DFT results

Task: estimate the DFT (r2SCAN) result for Al on Ir's site paired with one Ir vacancy in hexagonal Al₃Ir (P6₃/mmc) (remark: not checked against measurements; its lowest form is Al vacancy plus 2 × Al on Ir's site; a lower path may exist; may depend on the cell's size; may not be converged with the cell's size; the crystal distorts easily, so it may depend on the cell; an unusually large prefactor, for which the harmonic approximation is untested).
Answer: harmonic TST attempt frequency (Vineyard) for hops along c 530000 THz

Task: estimate the DFT (r2SCAN) result for the W vacancy on Si-terminated C11b WSi2(101) (ideal cut, lowest-energy termination) (remark: not checked against measurements; its lowest form is Si vacancy plus Si on W's site; a lower path may exist; a lower form of the defect may exist; may depend on the cell's size; may not be converged with the cell's size; uses lower magnetic states in which it wasn't relaxed; this ideal face wouldn't be stable in equilibrium).
Answer: jump attempt frequency along [010] in Vineyard's harmonic transition state theory 480 THz and abs(ν‡), imaginary mode at the transition state, along [010] 1.8 THz